Computed values

BaFe2TiO6 in C2 / r²SCAN+U / volumetric mass density: 5.48 g/cm^3 / energy relative to the most stable decomposition products: 38 meV per atom
BiCa₂N₃Sr in Imm2, no. 44 / r²SCAN / volumetric mass density: 4.67 g/cm^3 / energy relative to the most stable decomposition products: 63 meV per atom / cohesion energy: 4.03 eV atom⁻¹ / DOS at the Fermi level: 0.25 per eV per atom
Mn7Se8 in C2/m / PBEsol / volumetric mass density: 6.38 g/cm^3 / energy relative to the most stable decomposition products: 38 meV per atom / DOS at the Fermi level: 0.43 per eV per atom
AuBa₂Bi in Fm-3m, no. 225 / r²SCAN+rVV10 / volumetric mass density: 7.97 g/cm^3 / energy relative to the most stable decomposition products: 24 meV per atom / cohesion energy: 3.73 eV atom⁻¹
AsGe₂In in I-42d, no. 122 / r²SCAN / volumetric mass density: 5.33 g/cm^3 / energy relative to the most stable decomposition products: 227 meV per atom / cohesion energy: 3.23 eV atom⁻¹ / DOS at the Fermi level: 0.00 per eV per atom
Hf3In2Ga in I4mm / r²SCAN / volumetric mass density: 11.09 g/cm^3 / energy relative to the most stable decomposition products: 40 meV per atom / cohesion energy: 4.79 eV atom⁻¹ / DOS at the Fermi level: 0.52 per eV per atom
B₂FeO₆Ti in P-31c, no. 163 / r²SCAN+U / volumetric mass density: 3.90 g/cm^3 / energy relative to the most stable decomposition products: 20 meV per atom
Au₃O₆Y in C2/c, no. 15 / r²SCAN / volumetric mass density: 9.18 g/cm^3 / energy relative to the most stable decomposition products: -14 meV per atom / cohesion energy: 4.27 eV atom⁻¹
NiS₆Sb₂Sn in Pnnm, no. 58 / r²SCAN+rVV10 / volumetric mass density: 4.74 g/cm^3 / energy relative to the most stable decomposition products: 72 meV per atom / cohesion energy: 3.59 eV atom⁻¹
MnFeO2(OH) in C2/c / r²SCAN+U+rVV10 / volumetric mass density: 4.47 g/cm^3 / energy relative to the most stable decomposition products: 38 meV per atom
HgMg₂O₃ in P6₃/mmc, no. 194 / r²SCAN+rVV10 / volumetric mass density: 7.06 g/cm^3 / energy relative to the most stable decomposition products: 22 meV per atom / cohesion energy: 4.30 eV atom⁻¹
CaMgO2 in P21/c / r²SCAN / volumetric mass density: 3.25 g/cm^3 / energy relative to the most stable decomposition products: 77 meV per atom / cohesion energy: 5.39 eV atom⁻¹
CCr₆ in P2₁/m, no. 11 / r²SCAN / volumetric mass density: 6.23 g/cm^3 / energy relative to the most stable decomposition products: 64 meV per atom / cohesion energy: 4.01 eV atom⁻¹ / DOS at the Fermi level: 0.10 per eV per atom
Ba₂Cl₄K₂S in P2₁/m, no. 11 / r²SCAN / volumetric mass density: 3.03 g/cm^3 / energy relative to the most stable decomposition products: 32 meV per atom / cohesion energy: 4.03 eV atom⁻¹
CuO₁₀Zn₉ in P1, no. 1 / r²SCAN+U+rVV10 / volumetric mass density: 5.79 g/cm^3 / energy relative to the most stable decomposition products: 35 meV per atom
Na3TmSb2 in Ia-3 / r²SCAN / volumetric mass density: 4.22 g/cm^3 / energy relative to the most stable decomposition products: 26 meV per atom
Ti2VMn in Fm-3m / revTPSS / volumetric mass density: 5.98 g/cm^3 / DOS at the Fermi level: 0.87 per eV per atom
CsYMo2O8 in Pccm / r²SCAN+rVV10 / volumetric mass density: 4.77 g/cm^3 / energy relative to the most stable decomposition products: -53 meV per atom / cohesion energy: 6.01 eV atom⁻¹
CoMg₂O₆W in C2/m, no. 12 / r²SCAN+U / volumetric mass density: 5.64 g/cm^3 / energy relative to the most stable decomposition products: 152 meV per atom
CaCdO₃TeV in P2₁/m, no. 11 / r²SCAN / volumetric mass density: 4.42 g/cm^3 / energy relative to the most stable decomposition products: 157 meV per atom / cohesion energy: 4.82 eV atom⁻¹
Fe₄GaMnO₂₄Sc₂Y₈ in I4₁, no. 80 / r²SCAN / volumetric mass density: 5.02 g/cm^3 / energy relative to the most stable decomposition products: 45 meV per atom / cohesion energy: 6.44 eV atom⁻¹
BaO₆PdSc₂ in P2₁/c, no. 14 / r²SCAN / volumetric mass density: 5.41 g/cm^3 / energy relative to the most stable decomposition products: 113 meV per atom / cohesion energy: 5.77 eV atom⁻¹
AgFeTe₄Zn₂ in I-42m, no. 121 / r²SCAN+rVV10 / volumetric mass density: 5.81 g/cm^3 / cohesion energy: 2.94 eV atom⁻¹
PtAlNbO6 in P42nm / r²SCAN / volumetric mass density: 7.22 g/cm^3 / energy relative to the most stable decomposition products: 37 meV per atom / cohesion energy: 5.87 eV atom⁻¹
HfMoSe₆Ta in C2, no. 5 / r²SCAN+rVV10 / volumetric mass density: 7.40 g/cm^3 / DOS at the Fermi level: 0.12 per eV per atom
BaZrWN4 in P-1 / r²SCAN / volumetric mass density: 6.75 g/cm^3 / energy relative to the most stable decomposition products: -93 meV per atom / cohesion energy: 6.27 eV atom⁻¹
Cu₂GeNiP₄ in Cm, no. 8 / r²SCAN+rVV10 / volumetric mass density: 4.98 g/cm^3 / energy relative to the most stable decomposition products: 185 meV per atom / cohesion energy: 3.99 eV atom⁻¹ / DOS at the Fermi level: 0.31 per eV per atom
Be₁₂C₅MgN₂ in R-3m, no. 166 / r²SCAN / volumetric mass density: 2.63 g/cm^3 / energy relative to the most stable decomposition products: 8 meV per atom / cohesion energy: 5.26 eV atom⁻¹
ZrMo2O6 in P21/c / r²SCAN / volumetric mass density: 6.12 g/cm^3 / energy relative to the most stable decomposition products: 22 meV per atom / cohesion energy: 6.41 eV atom⁻¹ / DOS at the Fermi level: 0.11 per eV per atom
BaF₆MgV in P2₁/c, no. 14 / r²SCAN+U / volumetric mass density: 4.21 g/cm^3 / energy relative to the most stable decomposition products: 22 meV per atom
CuFeLi₂O₄ in P2/c, no. 13 / r²SCAN+U / volumetric mass density: 4.54 g/cm^3 / energy relative to the most stable decomposition products: 81 meV per atom
TiNbSn2 in Pmm2 / r²SCAN / volumetric mass density: 7.79 g/cm^3 / energy relative to the most stable decomposition products: 23 meV per atom / cohesion energy: 4.66 eV atom⁻¹ / DOS at the Fermi level: 0.34 per eV per atom